Simulation summary

Compound  Space group  Case  Method  Remark  Result
ordered ZnTe₀.₂₅Se₀.₅S₀.₂₅  I4̄2m, tetragonal  -  r2SCAN meta-GGA  -  lattice thermal conductivity in its best direction at 300 K by the Boltzmann equation in r2SCAN 12.80 W/(m K)
Sc2Mo  Cmcm  -  r2SCAN meta-GGA  -  net magnetic moment 0.00 μB per atom
strontium gallate  P2₁/m, monoclinic  -  Boltzmann equation in r2SCAN  -  share of the lattice thermal conductivity that is tunnelling between modes at 300 K by the Boltzmann equation in r2SCAN 5.04 %; ratio of the best direction's lattice thermal conductivity to the worst's at 300 K by the Boltzmann equation in r2SCAN 1.62; lattice thermal conductivity in r2SCAN at 300 K in the worst direction 6.69 W/(m K); mean width of the phonons, as a share of their frequency, at 300 K by the Boltzmann equation in r2SCAN 2.25 %; mean lattice thermal conductivity at 300 K by the Boltzmann equation in r2SCAN 8.77 W/(m K)
Pd₄Tm₃Ge₄  Immm, orthorhombic  -  r2SCAN meta-GGA  -  bulk modulus 128 GPa
HgTl2In  Cmmm  -  Meep, on r2SCAN  -  contrast of the mask's dense lines 95.3 %; mask's difference in best focus between two pitches 20.6 nm
Lu₂PbTe₄  P2/m, monoclinic  -  HSE06 hybrid DFT  -  calculated least direct gap 1.81 eV
ZnLa₂BaO₅  I4/mcm, tetragonal  (1 0 2)-oriented surface  r2SCAN meta-GGA  -  surface energy 0.97 J/m²
tetragonal chalcocite (copper(I) sulfide)  -  -  derived from AMSET without the carriers' screening of phonons (r2SCAN's bands fitted to HSE06's, with spin-orbit coupling), and from the phonons' Boltzmann equation (r2SCAN)  -  peak figure of merit with electrons at 300 K for the calculated lattice 0.2003
InSc₃S₆  C2/c, monoclinic  -  r2SCAN+rVV10  -  net magnetic moment 0.00 μB per atom
NbTa₂C₃  Immm, orthorhombic  -  r2SCAN meta-GGA  -  density 12.17 g/cm³; energy above competing phases 13 meV/atom; cohesive energy 8.21 eV/atom; states at Fermi level 0.31 per eV per atom
calcite-type TiBO3  R-3c  (10-14) surface  r2SCAN meta-GGA  -  surface energy 0.96 J/m²
Fe₂Ba₃Ge₄O₁₄  C2, monoclinic  -  Boltzmann equation in the hybrid HSE06  without scattering by spins  ratio of the best direction's lattice thermal conductivity to the worst's at 300 K by the Boltzmann equation in HSE06 1.40; lattice thermal conductivity in HSE06 at 300 K in the worst direction 1.78 W/(m K); mean lattice thermal conductivity at 300 K by the Boltzmann equation in HSE06 2.04 W/(m K)
CuLuO₂  R3̄m, rhombohedral  -  an optimally tuned hybrid with spin-orbit coupling  -  calculated band gap 4.57 eV
indium gallium zinc oxide  R3m, rhombohedral  -  r2SCAN+rVV10  -  net magnetic moment 0.00 μB per atom
HfTiInN  P-3m1  temperature: 300, mass of: Hf, mass: 47.9  Boltzmann equation in r2SCAN, with Hf's mass set to 47.9  without scattering by electrons; metallic, and in good metals electrons carry most of the heat; the lattice part leaves out scattering by electrons, so may be too high  mean lattice thermal conductivity at 300 K by the Boltzmann equation in r2SCAN, with one element's mass changed 16.17 W/(m K); lattice thermal conductivity in its best direction at 300 K by the Boltzmann equation in r2SCAN, with one element's mass changed 20.36 W/(m K); lattice thermal conductivity in its worst direction at 300 K by the Boltzmann equation in r2SCAN, with one element's mass changed 7.77 W/(m K); ratio of the best direction's lattice thermal conductivity to the worst's at 300 K by the Boltzmann equation in r2SCAN, with one element's mass changed 2.62; mean lattice thermal conductivity with one isotope of each element at 300 K by the Boltzmann equation in r2SCAN, with one element's mass changed 16.41 W/(m K); lattice thermal conductivity along a at 300 K by the Boltzmann equation in r2SCAN, with one element's mass changed 20.36 W/(m K)
Zn₂GeSe₄  I4̄2m, tetragonal  -  HISS  -  calculated band gap by HISS 2.93 eV; calculated excess of the least direct gap over the band gap by HISS 0.00 eV